Simulation summary

Compound & System & Functional & Remark & Arrhenius parameter E_a for the rate constant from the adsorbed state at 250 °C [eV] & log10 of the first-order pre-exponential factor for reaction of the adsorbed species in s⁻¹ at 250 °C & log10 of the surface reaction rate constant relative to the adsorbed state, k in s⁻¹, T = 250 °C & log10 of the reverse rate constant in s⁻¹ at 250 °C & lg of the reactive collision probability at the surface at 250 °C \\
\hline
OH-terminated amorphous SiO2 (4.1 OH nm⁻²) & reaction Ru(tmm)(CO)3 → Ru(tmm)(CO)2* + CO (Ru(tmm)(CO)3 = tricarbonyl(trimethylenemethane)ruthenium) at a full inhibitor layer of trimethoxy(propyl)silane (bound by Si(nPr)(OMe)3 + H* → SiC5H13O2* + CH4O; 2.8 per nm²), less one molecule per cell,, at a gas pressure of 10 Pa, in a 1.45 nm² simulation cell & transition-state theory on r2SCAN+rVV10 & not checked against measurements; an unconfirmed saddle; one patch of a glass that a learned potential made; the slab has a lower form; with estimated vibrations & 1.81 & 11.9 & -5.5 & 9.6 & -16.1 \\